First-principles data

At the scalar-relativistic PBE0 level, an isolated neutral Mn–Rh atom pair (lowest state found, referenced to the free atoms) (remark: not checked against measurements) shows an interaction energy at a separation of 2 Å of -1.097 eV.
According to scalar-relativistic LDA, an isolated neutral Kr–Re atom pair (lowest state found, referenced to the free atoms) (remark: not checked against measurements; lacks spin-orbit coupling, which matters here) has an interaction energy at a separation of 3 Å of 0.027 eV, an interaction energy at a separation of 3.25 Å of -0.043 eV, an interaction energy at a separation of 3.5 Å of -0.068 eV and an interaction energy at a separation of 3.75 Å of -0.069 eV.
According to scalar-relativistic LDA, an isolated neutral Sr–Bi atom pair (lowest state found, referenced to the free atoms) (remark: not checked against measurements) has an interaction energy at a separation of 0.8 Å of 730.9 eV, an interaction energy at a separation of 0.9 Å of 454.5 eV and an interaction energy at a separation of 1 Å of 291.7 eV.
According to scalar-relativistic PBE0, a pair of neutral Pd atoms in vacuum (lowest state found, referenced to the free atoms) (remark: not checked against measurements) has an interaction energy at a separation of 2.4 Å of -0.857 eV.
At the scalar-relativistic ωB97M-V level, an isolated pair of neutral Ar and I atoms (lowest electronic state found, relative to the separate atoms) (remark: not checked against measurements) shows an interaction energy at a separation of 0.25 Å of 9869.1 eV, an interaction energy at a separation of 0.3 Å of 6525.8 eV, an interaction energy at a separation of 0.35 Å of 4405.0 eV, an interaction energy at a separation of 0.4 Å of 3097.9 eV, an interaction energy at a separation of 0.45 Å of 2258.2 eV and an interaction energy at a separation of 0.5 Å of 1698.5 eV.
According to scalar-relativistic LDA, an isolated pair of neutral As and Nb atoms (lowest electronic state found, relative to the separate atoms) (remark: not checked against measurements) has an interaction energy at a separation of 1.3 Å of 40.85 eV, an interaction energy at a separation of 1.4 Å of 24.97 eV, an interaction energy at a separation of 1.5 Å of 14.61 eV, an interaction energy at a separation of 1.6 Å of 7.371 eV, an interaction energy at a separation of 1.8 Å of -0.782 eV and an interaction energy at a separation of 2 Å of -3.983 eV.
According to scalar-relativistic r²SCAN, an isolated neutral H–P atom pair (lowest state found, referenced to the free atoms) (remark: not checked against measurements) has an interaction energy at a separation of 0.6 Å of 34.91 eV, an interaction energy at a separation of 0.7 Å of 19.53 eV, an interaction energy at a separation of 0.8 Å of 10.03 eV, an interaction energy at a separation of 0.9 Å of 4.207 eV, an interaction energy at a separation of 1 Å of 0.691 eV and an interaction energy at a separation of 1.1 Å of -1.371 eV.
At the scalar-relativistic ωB97M-V level, an isolated neutral Al–Bi atom pair (lowest state found, referenced to the free atoms) (remark: not checked against measurements) shows an interaction energy at a separation of 0.6 Å of 916.9 eV, an interaction energy at a separation of 0.7 Å of 556.9 eV, an interaction energy at a separation of 0.8 Å of 346.0 eV and an interaction energy at a separation of 0.9 Å of 215.9 eV.
At the scalar-relativistic r²SCAN level, an isolated neutral K–Xe atom pair (lowest state found, referenced to the free atoms) (remark: not checked against measurements) shows an interaction energy at a separation of 1.2 Å of 97.28 eV, an interaction energy at a separation of 1.3 Å of 70.00 eV, an interaction energy at a separation of 1.4 Å of 51.51 eV, an interaction energy at a separation of 1.5 Å of 38.18 eV, an interaction energy at a separation of 1.6 Å of 28.45 eV and an interaction energy at a separation of 1.8 Å of 15.85 eV.
According to scalar-relativistic LDA, an isolated pair of neutral Te and Ta atoms (lowest electronic state found, relative to the separate atoms) (remark: not checked against measurements) has an interaction energy at a separation of 0.9 Å of 453.1 eV and an interaction energy at a separation of 1 Å of 288.2 eV.
At the scalar-relativistic r²SCAN level, an isolated neutral Se–Kr atom pair (lowest state found, referenced to the free atoms) (remark: not checked against measurements) shows an interaction energy at a separation of 1.3 Å of 47.45 eV, an interaction energy at a separation of 1.4 Å of 31.61 eV, an interaction energy at a separation of 1.5 Å of 20.98 eV, an interaction energy at a separation of 1.6 Å of 13.88 eV, an interaction energy at a separation of 1.8 Å of 6.093 eV and an interaction energy at a separation of 2 Å of 2.806 eV.
According to scalar-relativistic PBE0, an isolated neutral Be–Tl atom pair (lowest state found, referenced to the free atoms) (remark: not checked against measurements) has an interaction energy at a separation of 0.15 Å of 9333.3 eV, an interaction energy at a separation of 0.2 Å of 5186.0 eV, an interaction energy at a separation of 0.25 Å of 3211.9 eV, an interaction energy at a separation of 0.3 Å of 2125.2 eV, an interaction energy at a separation of 0.35 Å of 1455.1 eV and an interaction energy at a separation of 0.4 Å of 1023.3 eV.
At the scalar-relativistic Hartree-Fock level, an isolated pair of neutral Si and Tl atoms (lowest electronic state found, relative to the separate atoms) (remark: not checked against measurements; lacks spin-orbit coupling, which matters here) shows an interaction energy at a separation of 1.6 Å of 12.21 eV, an interaction energy at a separation of 1.8 Å of 5.444 eV, an interaction energy at a separation of 2 Å of 1.683 eV, an interaction energy at a separation of 2.2 Å of -0.139 eV and an interaction energy at a separation of 2.4 Å of -0.981 eV.
At the scalar-relativistic r²SCAN level, an isolated neutral Cr–Zn atom pair (lowest state found, referenced to the free atoms) (remark: not checked against measurements) shows an interaction energy at a separation of 0.6 Å of 625.1 eV, an interaction energy at a separation of 0.7 Å of 358.4 eV, an interaction energy at a separation of 0.8 Å of 218.7 eV, an interaction energy at a separation of 0.9 Å of 137.8 eV, an interaction energy at a separation of 1 Å of 88.31 eV and an interaction energy at a separation of 1.1 Å of 57.01 eV.
According to scalar-relativistic MP2, an isolated neutral F–Ar atom pair (lowest state found, referenced to the free atoms) (remark: not checked against measurements) has an interaction energy at a separation of 0.1 Å of 11920.8 eV, an interaction energy at a separation of 0.125 Å of 8369.3 eV, an interaction energy at a separation of 0.15 Å of 6174.3 eV, an interaction energy at a separation of 0.2 Å of 3643.4 eV, an interaction energy at a separation of 0.25 Å of 2291.9 eV and an interaction energy at a separation of 0.3 Å of 1521.6 eV.
According to scalar-relativistic Hartree-Fock, an isolated neutral Cu–Ru atom pair (lowest state found, referenced to the free atoms) (remark: not checked against measurements) has an interaction energy at a separation of 0.7 Å of 567.8 eV, an interaction energy at a separation of 0.8 Å of 328.2 eV, an interaction energy at a separation of 0.9 Å of 199.2 eV, an interaction energy at a separation of 1 Å of 124.8 eV, an interaction energy at a separation of 1.1 Å of 79.61 eV and an interaction energy at a separation of 1.2 Å of 51.55 eV.
According to scalar-relativistic Hartree-Fock, an isolated neutral In–Ta atom pair (lowest state found, referenced to the free atoms) (remark: not checked against measurements; lacks spin-orbit coupling, which matters here) has an interaction energy at a separation of 1.1 Å of 176.5 eV, an interaction energy at a separation of 1.2 Å of 117.3 eV, an interaction energy at a separation of 1.3 Å of 78.85 eV, an interaction energy at a separation of 1.4 Å of 53.56 eV, an interaction energy at a separation of 1.5 Å of 36.72 eV and an interaction energy at a separation of 1.6 Å of 25.40 eV.
According to scalar-relativistic LDA, an isolated neutral Ni–As atom pair (lowest state found, referenced to the free atoms) (remark: not checked against measurements) has an interaction energy at a separation of 2 Å of -3.858 eV.
According to scalar-relativistic LDA, an isolated neutral Y–Tl atom pair (lowest state found, referenced to the free atoms) (remark: not checked against measurements; lacks spin-orbit coupling, which matters here) has an interaction energy at a separation of 1.8 Å of 10.90 eV, an interaction energy at a separation of 2 Å of 4.250 eV, an interaction energy at a separation of 2.2 Å of 0.982 eV, an interaction energy at a separation of 2.4 Å of -0.783 eV and an interaction energy at a separation of 2.6 Å of -1.608 eV.
At the scalar-relativistic r²SCAN level, an isolated neutral Na–Hg atom pair (lowest state found, referenced to the free atoms) (remark: not checked against measurements) shows an interaction energy at a separation of 0.6 Å of 744.4 eV, an interaction energy at a separation of 0.7 Å of 440.1 eV, an interaction energy at a separation of 0.8 Å of 272.8 eV, an interaction energy at a separation of 0.9 Å of 174.8 eV, an interaction energy at a separation of 1 Å of 114.3 eV and an interaction energy at a separation of 1.1 Å of 75.43 eV.
At the scalar-relativistic MP2 level, an isolated neutral Mn–Os atom pair (lowest state found, referenced to the free atoms) (remark: not checked against measurements) shows an interaction energy at a separation of 0.3 Å of 10440.4 eV and an interaction energy at a separation of 0.35 Å of 6932.1 eV.
According to scalar-relativistic PBE0, an isolated pair of neutral Si and Cl atoms (lowest electronic state found, relative to the separate atoms) (remark: not checked against measurements) has an interaction energy at a separation of 0.4 Å of 1149.2 eV, an interaction energy at a separation of 0.45 Å of 834.7 eV, an interaction energy at a separation of 0.5 Å of 616.6 eV, an interaction energy at a separation of 0.6 Å of 358.1 eV, an interaction energy at a separation of 0.7 Å of 224.3 eV and an interaction energy at a separation of 0.8 Å of 148.8 eV.
According to scalar-relativistic PBE0, an isolated neutral Ga–Ag atom pair (lowest state found, referenced to the free atoms) (remark: not checked against measurements) has an interaction energy at a separation of 0.7 Å of 665.7 eV, an interaction energy at a separation of 0.8 Å of 408.3 eV, an interaction energy at a separation of 0.9 Å of 257.6 eV, an interaction energy at a separation of 1 Å of 164.3 eV, an interaction energy at a separation of 1.1 Å of 103.5 eV and an interaction energy at a separation of 1.2 Å of 64.60 eV.
According to scalar-relativistic LDA, an isolated pair of neutral N and P atoms (lowest electronic state found, relative to the separate atoms) (remark: not checked against measurements) has an interaction energy at a separation of 0.8 Å of 65.17 eV, an interaction energy at a separation of 0.9 Å of 33.98 eV, an interaction energy at a separation of 1 Å of 14.66 eV, an interaction energy at a separation of 1.1 Å of 3.361 eV, an interaction energy at a separation of 1.2 Å of -2.925 eV and an interaction energy at a separation of 1.3 Å of -6.143 eV.